First-principles data

MgCuAl (space group Imma, #74)
functional: r2SCAN
lattice constant a: 5.123 Å
lattice constant b: 5.202 Å
lattice constant c: 7.006 Å
density: 4.085 g/cm³
mean distance to the nearest neighbour: 2.647 Å
shortest distance from Al to its first shell of neighbours: 2.530 Å

AgInC₄N₄ (space group P4̄3m, #215), at 1.5 gigapascals
functional: r2SCAN
lattice constant a: 6.307 Å
density: 2.163 g/cm³
mean distance to the nearest neighbour: 1.352 Å
shortest distance from Ag to its first shell of neighbours: 2.183 Å
longest distance from Ag to its first shell of neighbours: 2.183 Å
change in volume: -4.391 %